DFT results

Cs1 Ni1 Pu2 S4 (space group Cmcm, orthorhombic) by DFT (r2SCAN) -> band centre from the Fermi level (filled shells, Pu 5f) -0.94 eV, electrons per atom (filled shells, S 3p) 4.6, band centre from the Fermi level (filled shells, S 3p) -3.63 eV